W(CH3)2Cl3···Al(CH3)2Cl product complex formed by gas-phase ligand exchange between W(CH3)Cl4 and Al(CH3)3, S = 1/2 by PBE0-D3(BJ)//ωB97X-D3(BJ) (remark: not checked against measurements; strong spin-orbit coupling is left out) → enthalpy change from the free reactants at 298 K -129.5 kJ/mol
encounter complex of Rh(CH2CHCH2)(CO) and N2H4 en route to the oxidative-addition product Rh(CH2CHCH2)(NH2)2(CO) in the gas phase, multiplicity = 1 by r2SCAN-D4//ωB97X-D3(BJ) (remark: not checked against measurements) → enthalpy change from the free reactants at 298 K -130.5 kJ/mol
pre-reaction complex of the gas-phase ligand exchange NiCl2 + SiH2Cl2 → NiHCl + SiHCl3, S = 1 by r2SCAN-D4//ωB97X-D3(BJ) (remark: not checked against measurements) → enthalpy change from the free reactants at 298 K -38.4 kJ/mol
intermediate of the gas-phase ligand exchange Mo((CH3)3CN)2(N(CH3)2)2 + AlH(CH3)2 → MoH((CH3)3CN)2(N(CH3)2) + Al(N(CH3)2)(CH3)2, singlet state, old and new bonds both present by PBE0-D3(BJ)//ωB97X-D3(BJ) (remark: not checked against measurements) → enthalpy change from the free reactants at 298 K -145.0 kJ/mol
entrance-channel complex of the gas-phase oxygen transfer NiCl2 + N2O → NiOCl2 + N2, S = 1 by PBE0-D3(BJ)//ωB97X-D3(BJ) (remark: not checked against measurements) → enthalpy change from the free reactants at 298 K -24.6 kJ/mol
the product complex of the gas-phase protolysis Cu(P(CH3)3)(acac) + HCl → Cu(P(CH3)3)Cl + Hacac, singlet; Hacac: acetylacetone (enol), acac: acetylacetonate by ωB97M-V//ωB97X-D3(BJ) (remark: not checked against measurements) → enthalpy change from the free reactants at 298 K -87.0 kJ/mol
BBr2I···AlBrI2 product complex formed by gas-phase ligand exchange between BBr3 and AlI3, multiplicity = 1 by PW6B95-D3(BJ)//ωB97X-D3(BJ) (remark: not checked against measurements) → enthalpy change from the free reactants at 298 K -33.0 kJ/mol
reactant complex (RC) for the insertion reaction IrCl3 + SiCl2 → Ir(SiCl3)Cl2 in the gas phase, S = 1 by PBE0-D3(BJ)//ωB97X-D3(BJ) (remark: not checked against measurements; strong spin-orbit coupling is left out) → enthalpy change from the free reactants at 298 K -219.8 kJ/mol
reactant complex of the gas-phase abstraction MoH2(EtCp)2 + CH3 → MoH2(cyclo[C(CHCH3)CHCHCHCH])(EtCp) + CH4, S = 1/2 by r2SCAN-D4//ωB97X-D3(BJ) (remark: not checked against measurements) → enthalpy change from the free reactants at 298 K -3.0 kJ/mol
encounter complex in the gas-phase silyl-transfer reaction between YCl3 and Si2Cl6 yielding Y(SiCl3)Cl2 and SiCl4, multiplicity = 1 by PBE0-D3(BJ)//ωB97X-D3(BJ) (remark: not checked against measurements) → enthalpy change from the free reactants at 298 K -59.4 kJ/mol
pre-reaction complex of the gas-phase ligand exchange Mo(CH2CHCH2)4 + Zn(C2H5)2 → Mo(CH2CHCH2)3(C2H5) + Zn(CH2CHCH2)(C2H5), multiplicity = 1 by r2SCAN-D4//ωB97X-D3(BJ) (remark: not checked against measurements) → enthalpy change from the free reactants at 298 K -24.2 kJ/mol
reactant-side complex (gas-phase protolysis, TaCl5 + CH3CH2OH → Ta(CH3CH2O)Cl4 + HCl), multiplicity = 1 by PW6B95-D3(BJ)//ωB97X-D3(BJ) (remark: not checked against measurements) → enthalpy change from the free reactants at 298 K -88.1 kJ/mol
CoI(CO)3···SiH2ICH2CHCH2 product complex formed by gas-phase ligand exchange between Co(CH2CHCH2)(CO)3 and SiH2I2, multiplicity = 1 by PW6B95-D3(BJ)//ωB97X-D3(BJ) (remark: not checked against measurements) → enthalpy change from the free reactants at 298 K -29.3 kJ/mol
intermediate of the proton-transfer (protolysis) reaction Ta(OH)2Br3 + H2O → Ta(OH)3Br2 + HBr in the gas phase, singlet state, with the old H-O and the new Ta-O as its only reacting bonds by r2SCAN-D4//ωB97X-D3(BJ) (remark: not checked against measurements) → enthalpy change from the free reactants at 298 K -17.2 kJ/mol
reactant-side complex (gas-phase protolysis, Ti(CH3O)Br3 + CH3OH → Ti(CH3O)2Br2 + HBr), multiplicity = 1 by r2SCAN-D4//ωB97X-D3(BJ) (remark: not checked against measurements) → enthalpy change from the free reactants at 298 K -53.5 kJ/mol
BBr2CH2CH3···Al(C2H5)2Br product complex formed by gas-phase ligand exchange between BBr3 and Al(C2H5)3, multiplicity = 1 by PW6B95-D3(BJ)//ωB97X-D3(BJ) (remark: not checked against measurements) → enthalpy change from the free reactants at 298 K -192.5 kJ/mol
reactant complex of the gas-phase protolysis Rh(cod)Cp + HBr → Rh(cod)Br + CpH, singlet; cod: 1,5-cyclooctadiene by ωB97M-V//ωB97X-D3(BJ) (remark: not checked against measurements) → enthalpy change from the free reactants at 298 K -27.5 kJ/mol
reactant complex of the gas-phase abstraction Pt(CH3)2(cod) + O → Pt(cyclo[CH2CH2CHCHCH2CHCHCH])(CH3)2 + OH, triplet; cod: 1,5-cyclooctadiene by PW6B95-D3(BJ)//ωB97X-D3(BJ) (remark: not checked against measurements) → enthalpy change from the free reactants at 298 K -75.9 kJ/mol
TaClF4···SiF(CH3)3 product complex formed by gas-phase ligand exchange between TaF5 and SiCl(CH3)3, multiplicity = 1 by r2SCAN-D4//ωB97X-D3(BJ) (remark: not checked against measurements) → enthalpy change from the free reactants at 298 K -73.6 kJ/mol
product complex of the gas-phase ligand exchange Al(CH3CH(CH3)O)(CH3)2 + SiCl(CH3)3 → Al(CH3)2Cl + Si(CH3)3(OCH(CH3)2), multiplicity = 1 by PW6B95-D3(BJ)//ωB97X-D3(BJ) (remark: not checked against measurements) → enthalpy change from the free reactants at 298 K -118.4 kJ/mol
the product complex of the gas-phase ligand exchange Ta(CH3O)5 + AlCl3 → Ta(CH3O)4Cl + Al(CH3O)Cl2, singlet by PBE0-D3(BJ)//ωB97X-D3(BJ) (remark: not checked against measurements) → enthalpy change from the free reactants at 298 K -245.9 kJ/mol
post-abstraction complex for MoCl4 + SiCl3 → MoCl3 + SiCl4 (gas phase), quartet state by PBE0-D3(BJ)//ωB97X-D3(BJ) (remark: not checked against measurements) → enthalpy change from the free reactants at 298 K -125.4 kJ/mol
Ti(CH3)I3···In(CH3)2I product complex formed by gas-phase ligand exchange between TiI4 and In(CH3)3, multiplicity = 1 by PBE0-D3(BJ)//ωB97X-D3(BJ) (remark: not checked against measurements) → enthalpy change from the free reactants at 298 K -74.5 kJ/mol
reactant complex of the gas-phase reaction CoCp2 + Si(OH)3(Si(OH)3) → Co(Si(OH)3)Cp + Si(OH)3(cyclo[CHCHCHCHCH]), doublet; second reactant: a molecular model of an oxygen vacancy, which is an Si-Si bond; surface modeled: silica by r2SCAN-D4//ωB97X-D3(BJ) (remark: not checked against measurements) → enthalpy change from the free reactants at 298 K -28.7 kJ/mol